1. β-Ga2O3 (C2/m) with Si on 8.33% of the Ga sites (3.2×10²¹ cm⁻³), periodic array of neutral dopants, site beside 4 O, at the undoped r2SCAN lattice, no spin-orbit coupling: HSE06 on r2SCAN geometries (remark: this method missed its lab check) optical mass for E ∥ a in the rigid-band model of the undoped crystal at matched electron density 0.591 m0, optical effective mass along b of the undoped host in the rigid-band approximation at the same electron concentration 0.556 m0, conductivity effective mass normal to a and b for the undoped host with rigid bands filled to the same electron concentration 0.546 m0
2. monoclinic Ga₂O₃ (β phase, C2/m) with a substitutional Cl density of 9.5×10²⁰/cm³ (1.67% of the O lattice sites), periodic array of neutral dopants, site beside 3 Ga (1 of them tetrahedral), at the undoped r2SCAN lattice, no spin-orbit coupling: TASK on r2SCAN geometries (remark: the same calculation in HSE06 missed its lab check) optical mass for E ∥ a in the rigid-band model of the undoped crystal at matched electron density 0.456 m0, optical effective mass along b of the undoped host in the rigid-band approximation at the same electron concentration 0.433 m0, conductivity effective mass normal to a and b for the undoped host with rigid bands filled to the same electron concentration 0.427 m0